Simulation summary

According to DFT (r2SCAN), rubidium strontium chloride (RbSrCl3) [Pnma] (remark: doubtful) has a hole effective mass (harmonic mean over directions) of 1.742 m_e.
According to DFT-PBEsol, Ga2Al2BP5 [Cm] has a hole effective mass (harmonic mean over directions) of 0.277 m_e, a median optical transition energy of 4.572 eV and a ΔH_mix relative to Ga2Al3P5 (Cm) and Ga2B3P5 (Cm) of 55.91 meV/atom.
According to optB88-vdW, HfZrS2Se2 [C2/m] has a hole effective mass (harmonic mean over directions) of 0.675 m_e.
At the DFT-PBEsol level, cadmium zinc oxide (CdZn4O5) [I-4] (remark: doubtful: the gap is so narrow that the bands may be inverted) shows a hole effective mass (harmonic mean over directions) of 0.197 m_e.
At the DFT (r2SCAN) level, Sn2GeSiO8 [P2/m] shows a hole effective mass (harmonic mean over directions) of 1.415 m_e and a highest Γ-point phonon frequency of the simulation cell of 865.3 cm^-1.
According to DFT-PBEsol, Cd2SnSeS3 [P1] has a hole effective mass (harmonic mean over directions) of 0.310 m_e and a ΔH_mix relative to Cd2SnSe4 (I-4) and Cd2SnS4 (I-4) of 1.235 meV/atom.
At the SOGGA level, manganese zinc fluoride (MnZnF4) [P2_1/c] (remark: not the ground state; doubtful) shows a hole effective mass (harmonic mean over directions) of 2.630 m_e.
According to DFT-PBEsol, ZnAl4As4Se [R3m] has a hole effective mass (harmonic mean over directions) of 0.283 m_e, a Voigt–Reuss–Hill shear modulus of 37.25 GPa, a Hill-averaged Young's modulus of 94.97 GPa, an elastic constant C11 of 127.5 GPa and an elastic constant C12 of 45.50 GPa.
According to DFT (LDA), lithium cyanide [Pnma] (remark: doubtful) has a hole effective mass (harmonic mean over directions) of 8.117 m_e.
According to DFT (LDA), cesium rubidium zinc phosphide (CsRbZn2P2) [P-3m1] has a hole effective mass (harmonic mean over directions) of 0.151 m_e.
According to r2SCAN+rVV10, HfSnPtSe6 [R3] has a hole effective mass (harmonic mean over directions) of 0.554 m_e.
According to SCAN, lithium rhodium sulfide (LiRhS2) [P-3m1] has a hole effective mass (harmonic mean over directions) of 1.271 m_e.